Computed values

| formula | space group | functional | result |
|---|---|---|---|
| Co$_{3}$Fe$_{4}$ | I4/mmm | DFT-r2SCAN | average volume per atom 11.5 Å³/atom |
| Ti$_{4}$BN$_{2}$ | Cmcm | DFT-r2SCAN | 3d-projected local density of states at the Fermi level per eV per titanium atom 0.54; 2p-projected local density of states at the Fermi level per eV per boron atom 0.13; 2p-projected local density of states at the Fermi level per eV per nitrogen atom 0.050 |
| VCrCo2 | P4/mmm | DFT-r2SCAN | ω$_{p}$ 4.20 eV; root-mean-square Fermi velocity 3.51 ×10⁵ m/s; ρλ 10.4 ×10⁻¹⁶ Ω m²; minimum plasma energy ħω_p 4.12 eV; maximum plasma frequency 4.36 eV; product of bulk resistivity and mean free path (ρ$_{0λ}$) along the optimal axis 9.83 ×10⁻¹⁶ Ω m² |
| MnTl$_{2}$CsBr$_{5}$ | I4/mcm | r2SCAN+U+rVV10 | Cs 5p orbital occupancy per atom 6.0; occupied Cs 5p band centre relative to the VBM -6.86 eV; Tl 6s orbital occupancy per atom 1.9; occupied Tl 6s band centre relative to the VBM -3.47 eV; Tl 6p orbital occupancy per atom 0.8; Mn 3d orbital occupancy per atom 5.2 |
| AlInTi$_{2}$ | P4/mmm | DFT-r2SCAN | C11 206 GPa; C12 59.5 GPa; C13 66.1 GPa; C33 179 GPa; C44 95.4 GPa; C66 45.9 GPa |
| MgRu2Sn2 | P4/mbm | DFT-r2SCAN | minimum ruthenium–tin bond distance d$_{min}$ 2.67 Å; minimum magnesium–ruthenium bond distance d$_{min}$ 2.86 Å |
| Sn$_{3}$CaBa$_{3}$ | Cmcm | DFT-r2SCAN | intensity reflection coefficient at 450 nm 44 %; intensity reflection coefficient at 550 nm 48 %; intensity reflection coefficient at 633 nm 48 %; intensity reflection coefficient at 650 nm 47 % |
| Mg5Zn2Al | P63/mmc | DFT-r2SCAN | Zn 3d orbital occupancy per atom 10; DOS-weighted average of E − E$_{F}$ over occupied Zn 3d states -7.61 eV; Al 3p orbital occupancy per atom 3.9; DOS-weighted average of E − E$_{F}$ over occupied Al 3p states -2.85 eV |
| Fe$_{2}$ZrLaGe$_{2}$C | Cm | DFT-r2SCAN | DOS-weighted average of E − E$_{F}$ over occupied Fe 3d states -2.98 eV; Ge 4s orbital occupancy per atom 1.4; DOS-weighted average of E − E$_{F}$ over occupied Ge 4s states -9.10 eV; Ge 4p orbital occupancy per atom 3.1; DOS-weighted average of E − E$_{F}$ over occupied Ge 4p states -3.17 eV; C 2p orbital occupancy per atom 3.4 |
| Sn$_{2}$Pd$_{3}$Ba | P6mm | DFT-r2SCAN | Bader volume averaged over Ba sites 26.7 Å³; Bader volume averaged over Pd sites 21.8 Å³; Bader volume averaged over Sn sites 21.7 Å³ |
| Fe$_{4}$Nd$_{2}$Ba$_{2}$O$_{11}$ | Cmmm | r2SCAN+U | largest local spin moment inside an atomic sphere, neglecting 4f moments 3.83 μ_B |
| Ir$_{3}$Rh$_{4}$Mn$_{2}$ | C2/m | DFT-r2SCAN | g(E$_{F}$) 0.94 per eV per atom |
| CdPdEu | Pnma | DFT-r2SCAN | m(Eu) 6.81 μ_B; m(Pd) -0.04 μ_B |
| Bi$_{2}$TiZr$_{2}$Sc | I4mm | DFT-r2SCAN | magnitude of the spin contribution to the titanium magnetic moment in the presence of SOC 1.42 μ_B |
| K$_{8}$H$_{3}$Br$_{4}$Cl | R$\bar{3}$m | r2SCAN+rVV10 | average volume per atom 30.1 Å³/atom |
| CuRh$_{2}$Mo | I4/mmm | DFT-r2SCAN | 4d-projected local density of states at the Fermi level per eV per molybdenum atom 0.71; 4d-projected local density of states at the Fermi level per eV per rhodium atom 0.43; 3d-projected local density of states at the Fermi level per eV per copper atom 0.15 |
| NpEuO$_{4}$ | C2/c | DFT-HSE06 | calculated band-gap energy 2.65 eV |
| SrRhGa4Ge2 | P4/mmm | DFT-r2SCAN | Bader volume averaged over Sr sites 18.8 Å³; Bader volume averaged over Rh sites 20.7 Å³; Bader volume averaged over Ga sites 16.6 Å³; Bader volume averaged over Ge sites 24.2 Å³ |
| AlRh$_{3}$Ca$_{2}$Si$_{4}$ | P$\bar{4}$m2 | DFT-r2SCAN | ρλ along the worst axis 36.6 ×10⁻¹⁶ Ω m² |
| Sn$_{2}$BeBr$_{6}$ | C2/c | r2SCAN+rVV10 | average volume per atom 30.7 Å³/atom |
| Ga$_{2}$Ba$_{2}$SiO$_{7}$ | P2$_{1}$ | DFT-r2SCAN | r2SCAN band gap without spin-orbit coupling 3.99 eV |
| Ga$_{7}$Zn$_{5}$Ba | Imm2 | DFT-r2SCAN | ρλ along the worst axis 14.3 ×10⁻¹⁶ Ω m² |
| Pd$_{6}$CrSc | P4/mmm | DFT-r2SCAN | Cr quadrupolar coupling constant C$_{Q}$ (absolute value) 2.99 MHz; highest nuclear quadrupole resonance frequency of chromium 1.50 MHz |
| AgIrSr$_{6}$ | P$\bar{3}$1c | DFT-r2SCAN | d(log moment)/d(log volume) 0.18; bulk modulus B 17.0 GPa |